{"compound": "Mg3FeH6", "space_group": "P63/mmc", "method": "r²SCAN", "net spin moment [μB/atom]": 0.0}
{"compound": "NaCrVF6", "space_group": "P42nm", "method": "PBE", "net spin moment [μB/atom]": 0.7}
{"compound": "NdIrAl4Si2", "space_group": "P4/mmm", "method": "PBE", "remark": "4f moments left out", "net spin moment [μB/atom]": 0.0}
{"compound": "Tl2CaPb2Cu2O8", "space_group": "I4/mmm", "method": "r²SCAN", "net spin moment [μB/atom]": 0.0}
{"compound": "CrUS3", "space_group": "Pnma", "method": "r²SCAN", "net spin moment [μB/atom]": 1.2}
{"compound": "Na2HgSn", "space_group": "P63/mmc", "method": "r²SCAN", "net spin moment [μB/atom]": 0.0}
{"compound": "Co2NiPd", "space_group": "P42/mmc", "method": "r²SCAN", "net spin moment [μB/atom]": 1.3}
{"compound": "Ti2RuOs3Ge2", "space_group": "P4/nmm", "method": "r²SCAN", "net spin moment [μB/atom]": 0.0}
{"compound": "FeTe (iron telluride)", "space_group": "Cmme", "method": "r2SCAN+U+rVV10", "net spin moment [μB/atom]": 0.0}
{"compound": "PbMn2O3(CO3)", "space_group": "P1", "method": "r2SCAN+rVV10", "net spin moment [μB/atom]": 0.1}
{"compound": "Ti3Ru4Sn4", "space_group": "R-3m", "method": "r²SCAN", "net spin moment [μB/atom]": 0.0}
{"compound": "ScCo2C2", "space_group": "P63/mmc", "method": "r²SCAN", "net spin moment [μB/atom]": 0.0}
{"compound": "ClOF", "space_group": "Cc", "method": "r2SCAN+rVV10", "net spin moment [μB/atom]": 0.0}
{"compound": "Mn5AlGe2B", "space_group": "Cmcm", "method": "r²SCAN", "net spin moment [μB/atom]": 1.5}
{"compound": "CuIn2TiO6", "space_group": "Pmmn", "method": "r2SCAN+U", "net spin moment [μB/atom]": 0.0}
{"compound": "CaBe2Ge2-type GdIr2Si2", "method": "r²SCAN", "net spin moment [μB/atom]": 0.0}